Calculated properties

* tetragonal rutile vanadium(IV) oxide, up-down-up-down spin configuration: GGA-PBEsol (remark: doubtful) highest spin moment of any atom 0.001 Bohr magnetons
* Cd4HgS3Te2 (space group Cm): MACE-MPA-0 (machine-learned potential) heat of formation -0.5 eV/atom
* strontium rhodium sulfide SrRh2S6 (space group P-31m): HISS D(E) averaged from about 0.2 eV below to about 0.2 eV above E_F 0.360 states/eV per atom
* InGaAsSb (space group Pmmn), on the lattice of InAlAsSb: HSE06 hybrid DFT (remark: doubtful) D(E) averaged from about 0.2 eV below to about 0.2 eV above E_F 0.301 states/eV per atom